{"formula": "La₂MgPtSe₅", "sg": "#14", "xc": "r²SCAN+rVV10", "E_f [eV atom⁻¹]": -1.66}
{"formula": "Mg₇NiMn₆O₁₄", "sg": "#99", "xc": "r²SCAN+U", "E_f [eV atom⁻¹]": -2.44}
{"formula": "Ag₃(HSeO₄)(SeO₄)", "sg": "#1", "xc": "r2SCAN", "volume [Å3/atom]": 14.7}
{"formula": "beta-Ga2Se3", "sg": "Cc", "xc": "r²SCANh", "net spin moment [μB per atom]": 0.00}
{"formula": "AgAlTi₂O₆", "sg": "#12", "xc": "r2SCAN", "volume [Å3/atom]": 10.8}
{"formula": "HgGa₂S₂", "sg": "#12", "xc": "r²SCAN+rVV10", "net spin moment [μB per atom]": 0.00}
{"formula": "Ba₂NbMoO₆", "sg": "#141", "xc": "r2SCAN", "net spin moment [μB per atom]": 0.00}
{"formula": "FePd₂ZnP", "sg": "#129", "xc": "r2SCAN", "bulk elastic modulus [GPa]": 137}
{"formula": "Ru₂P₂Se", "sg": "#65", "xc": "r²SCAN+rVV10", "net spin moment [μB per atom]": 0.00}
{"formula": "WBi₃", "sg": "#62", "xc": "r²SCAN+rVV10", "calculated density [g/cm^3]": 11.47, "formation energy with respect to competing phases [meV per atom]": 375, "E_coh [eV atom⁻¹]": 3.63, "D(EF) [per eV per atom]": 0.40}
{"formula": "β-beryllium monoxide", "case": "spin-restricted", "xc": "r2SCAN", "calculated density [g/cm^3]": 2.92, "E_coh [eV atom⁻¹]": 6.28, "expt.": "BeO (P63mc): cohesive energy = 1175 kJ/mol (atomization energy of the solid, per formula unit); BeO (β, tetragonal, P42/mnm): density = 2.69 g/cm³ (theoretical density, high-temperature phase)"}
{"formula": "Ti₃Cr₂PdGe₃", "sg": "#38", "xc": "r2SCAN", "shear elastic modulus [GPa]": 67, "modulus of elasticity [GPa]": 170}